DFT results

compound, symmetry, system, functional, remark, result
CaPb2Te3, P-3m1, "(11-20) surface, 11.3 Å film", PET-MAD-S 1.6 (machine-learned potential), -, E_surf 0.5 J m-2
orthorhombic CoCuMgO4, "Imma, No. 74", "neutral vacancy on the oxygen sublattice (VO) (3-fold site), 28-atom supercell, referenced to the pure elements", r2SCAN+rVV10, doubtful: it includes the strain energy of another functional's geometry, E_form 3.8 eV
trigonal SrBPO5 (strontium borophosphate), "P3_121, No. 152", "neutral hydrogen interstitial (H_i), 24 atoms/cell", RS-DDH, -, calculated largest energy gap near the Fermi level 6.154 eV; calculated gap between the highest occupied and lowest unoccupied levels 6.154 eV; net magnetic moment of the simulation cell (spin only) 1 μB
trigonal BaO8P2Ti, "P-3, No. 147", -, r²SCAN, -, formation energy -3.0 eV per atom
spinel MnSe4Yb2, -, "neutral vacancy on the manganese sublattice (VMn), 28-atom supercell, referenced to the pure elements", r²SCAN, doubtful: it includes the strain energy of another functional's geometry, E_form 3.3 eV
chalcopyrite magnesium silicon diphosphide, -, "rhodium substituting for magnesium (RhMg), site fraction 1/16", r2SCAN+D3(BJ), -, substitution energy 1.9 eV
monoclinic CsTe2Ti, "C2/c, No. 15", "neutral cesium self-interstitial (Cs_i), 32 atoms/cell", HSE, -, net magnetic moment of the simulation cell (spin only) 9 μB; largest local magnetic moment (spin contribution) 1.224 μB
trigonal CuMg6Pd2, "P-3m1, No. 164", -, optB86b-vdW, -, density of states within about 0.4 eV of the Fermi energy 0.335 states/eV per atom
monoclinic ordered Mg0.2Cd0.8Se0.4Te0.6, "Cm, No. 8", "neutral vacancy on the cadmium sublattice (VCd) (next to 3 Se and 1 Te), 30 atoms/cell", HSE12s, "doubtful: the moment doesn't fit the electron count, so bands are partly filled on this k-mesh", calculated largest energy gap near the Fermi level 1.488 eV; calculated gap between the highest occupied and lowest unoccupied levels 0.000 eV; net magnetic moment of the simulation cell (spin only) 1 μB; largest local magnetic moment (spin contribution) 0.334 μB
D03 Ta3W, -, "(110)-oriented surface, 4.6-Å-thick slab", r2SCAN+SOC, -, density of states within about 0.2 eV of the Fermi energy 1.321 states/eV per atom
monoclinic ordered Zr0.75Ti0.25Se3, "Cm, No. 8", -, rev-vdW-DF2, -, volume 23 Å3/atom
tetragonal perovskite cesium strontium chloride, -, "(100)-oriented surface, 7.8-Å-thick slab", HSE, -, conduction band minimum below the vacuum level 1.6 eV
monoclinic Cu4Hf2Ni3, "C2/m, No. 12", "(001)-oriented surface, 12.0-Å-thick slab", r2SCAN+rVV10, -, density of states within about 0.2 eV of the Fermi energy 0.491 states/eV per atom
orthorhombic ordered Ta0.8Nb0.2W, "Cmmm, No. 65", -, HSE, -, volume 17 Å3/atom
monoclinic ordered Hf0.4Zr0.6S1.4Se0.6, "Cm, No. 8", -, r2SCAN+rVV10, -, volume 24 Å3/atom
monoclinic Ba6S4Se, "C2/m, No. 12", -, B3LYP, doubtful: it includes the strain energy of another functional's geometry, "E_mix (ref. Ba6S5 and Ba6Se5, both C2/m) 3.155 meV atom⁻¹"
orthorhombic Cs2Te3, "Cmc2_1, No. 36", "(110)-oriented surface, 6.9-Å-thick slab", HSE06@PBE, -, ionisation energy 4.4 eV
cubic InPtZr, "F-43m, No. 216", "neutral vacancy on the platinum sublattice (VPt), 24 atoms/cell", vdW-DF-C09, -, density of states within about 0.4 eV of the Fermi energy 1.052 states/eV per atom
AgAlS2, P3m1, "Pb substituting for Al, 1 in 9", HSE, doubtful: it includes the strain energy of another functional's geometry, substitution energy 3.6 eV
monoclinic PPd3Pt, "C2/m, No. 12", -, HSE, -, density of states within about 0.2 eV of the Fermi energy 0.308 states/eV per atom
Zr4Sn2CN, P-3m1, "neutral Sn-on-Zr antisite (next to 3 C), 32-atom cell, from the pure elements", PET-OMAD-S (machine-learned potential), -, E_form 4.0 eV
tetragonal N2ScZr, "P4/mmm, No. 123", "(110)-oriented surface, 9.0-Å-thick slab", HLE17, doubtful, E_vac − EF 2.9 eV
BaMg, -, "(101) slab, thickness ≈ 12 Å, Ca substituted for the outermost Ba", HSEsol+SOC, -, density of states within about 0.2 eV of the Fermi energy 0.771 states/eV per atom
cubic VZn7, "Fm-3m, No. 225", "neutral vacancy on the zinc sublattice (v_Zn) (next to 2 V and 10 Zn), 32 atoms/cell", r²SCAN, -, density of states within about 0.4 eV of the Fermi energy 0.390 states/eV per atom; near-EF spin polarization -14.01 %
tetragonal Ag4Au, "I4/mmm, No. 139", "(101)-oriented surface, 8.5-Å-thick slab", HSE, doubtful, E_vac − EF 4.2 eV
LiNbO3-type lithium metatantalate, -, "sulfur substituting for oxygen (SO), site fraction 1/24", r²SCAN, -, substitution energy 4.5 eV
CdHg2Te3, I-4m2, "(100) surface, 6.9 Å film", r²SCAN, -, E_surf 0.2 J m-2
triclinic CdHg5SeTe5, "P1, No. 1", "neutral vacancy on the tellurium sublattice (VTe) (site 1 of 5), 24 atoms/cell", HSE, -, calculated largest energy gap near the Fermi level 0.407 eV; calculated gap between the highest occupied and lowest unoccupied levels 0.407 eV
tetragonal Al4PtRh3, "P4/mmm, No. 123", "neutral platinum on the aluminum site (PtAl) (next to 8 Rh), 32 atoms/cell", GGA-PBEsol, -, density of states within about 0.4 eV of the Fermi energy 0.394 states/eV per atom
monoclinic ordered Sr0.25Ca0.75Ag2, "C2, No. 5", -, r²SCAN, -, formation energy -0.3 eV per atom
orthorhombic Co3Ir5, "Cmmm, No. 65", "aluminum substituting for cobalt (AlCo) (next to 4 Co and 8 Ir), site fraction 1/12", PET-OMat-S (machine-learned potential), -, substitution energy -1.5 eV
rhombohedral La2PTe, "R-3m, No. 166", "neutral vacancy on the phosphorus sublattice (VP), 28 atoms/cell", GGA-PBEsol, -, density of states within about 0.4 eV of the Fermi energy 0.502 states/eV per atom